DFT results

Task: estimate the rev-vdW-DF2 result for solid W(C11H19N2)2(NtBu)Cl2 (C11H19N2 has SMILES CC(C)(C)c1cc(C(C)(C)C)[n-]n1) (hypothetical molecular solid isotypic with the molybdenum analogue, ordered approximant of a disordered crystal, P21/c, Z(primitive) = 4).
Answer: crystal density 1.502 g/cm³ and unique-axis lattice constant 17.072 Å

Q: What does r²SCAN+rVV10 give for a surface Si atom (bonded to 3 Co and 3 Si, and to F of the adsorbate; level with the adsorbate-free surface's top heavy atom; one of 2 alike) beside intact adsorbed TaF5 on clean Si-Co-Si trilayer-terminated CoSi₂(111) (adsorbate coverage of 0.91 per nm²) (remark: partly dissociated, with a bond stretched by over 18%)?
A: The length of the shortest silicon–cobalt bond is 2.26 Å, the length of the longest silicon–cobalt bond is 2.29 Å, the shortest Si–Si bond length is 2.56 Å, the Si-Si bond length (max) is 2.60 Å and the distance from surface Si to the bonded F atom of the adsorbate is 1.69 Å.